r2SCAN predicts that an As atom occupying a Si lattice site in hafnium silicide Hf3Si2 (space group P4/mbm) (site fraction 1/12) has a cell parameter a of 7.004 Å, a lattice parameter c of 3.666 Å, a ⟨dNN⟩ (dopant site, 9-fold coordination) of 2.761 Å and a lattice volume change on a per-atom basis of 0.258 %.
HSE06 gives the intermetallic V4Cr (10-11) surface (space group R-3m) (3.4 Å thick film) (remark: doubtful: it includes the strain energy of another functional's geometry) a surface energy of 2.84 J m⁻².
r2SCAN+rVV10 predicts that the titanium iridium silicide Ti2IrSi2 (space group P4/mbm) has an average DOS within approximately ±0.2 eV of the Fermi level of 0.471 states/eV per atom.
r2SCAN predicts that a neutral N interstitial in Hf3TiC2N2 (space group C2/m) (48-atom cell, from the pure elements) has an E_form of 3.39 eV.
PET-OMAD-S (machine-learned potential) predicts that Y6AsP4Bi (space group C2/m) has a formation energy of -1.51 eV/atom.
r2SCAN gives the intermetallic CoAg3Cu2 (100) surface (space group C2/m) (8.2 Å thick film) an average DOS within approximately ±0.2 eV of the Fermi level of 0.399 states/eV per atom, an electron spin polarization in an energy window around EF of -20.72 % and a largest atomic spin magnetic moment of 1.868 Bohr magnetons.
HISS predicts that a sheet of Zr3S5Te (space group P31m) (3 layers) has an electron affinity of 5.05 eV.
r2SCAN+SOC gives a Ca atom occupying a Ba lattice site in barium silver antimonide BaAg2Sb2 (space group Cmme) (site fraction 1/6) an average DOS within approximately ±0.4 eV of the Fermi level of 0.276 states/eV per atom.